[HSE06@PBE] monoclinic gallium sesquioxide, (001) in-plane biaxial strain of +3%: computed direct band gap = 3.132 eV [experiment: unstrained Ga2O3 (β, monoclinic, C2/m): smallest direct gap 4.76 eV]
[Tersoff (force field)] triclinic SiGe in P1, external pressure of 5 GPa (remark: doubtful: it relaxed to a cell whose proportions differ from the given one's by over 8%): atomic volume = 18.4 Å³ per atom
[LDA] orthorhombic cesium rubidium chloride (Cs3RbCl4) in Cmmm, +2% uniaxial deformation along [010]: computed band-gap energy = 4.49 eV
[PBE+U] monoclinic vanadium bismuth aluminum oxide (VBi4Al7O18) in P2: atomic volume = 12.6 Å³ per atom
[MACE-MPA-0 (machine-learned potential)] rhombohedral Ga2Al2Sb3As in R3m: C44 = 23.14 GPa
[PBE] cubic lanthanum iron aluminum oxide (La2FeAlO6) in Fm-3m (remark: doubtful: it includes the strain energy of another functional's geometry): formation energy = -2.80 eV per atom
[PBEsol] monoclinic manganese zinc oxide (MnZn2O3) in Cm (remark: doubtful): highest spin magnetic moment among all atomic sites = 4.203 μ_B
[PBEsol] orthorhombic Cs2Tl2Br3Cl3 in Fmm2, -0.8% uniaxial deformation along [010]: strain energy Es = 0.291 meV atom⁻¹, applied uniaxial stress (σ > 0 for tension) = -0.287 GPa